DFT results

lithium fluoride LiF (No. 225), mode I cleavage on (211); r2SCAN (remark: this method missed its lab check; the clean faces are a reconstruction, which may need heat to form; leaves out plastic flow and lattice trapping); Griffith mode-I fracture toughness (lowest over the crack front's directions): 0.51 MPa m^0.5; Griffith mode-I fracture toughness (highest over the crack front's directions): 0.52 MPa m^0.5